Simulation summary

Bi3Sb2AsSe3Te6, two-dimensional crystal by revTPSS (remark: doubtful: it includes the strain energy of another functional's geometry) → ΔE_mix vs. isostructural 2D BiSbSeTe2 and 2D BiAsSeTe2 8.920 meV per atom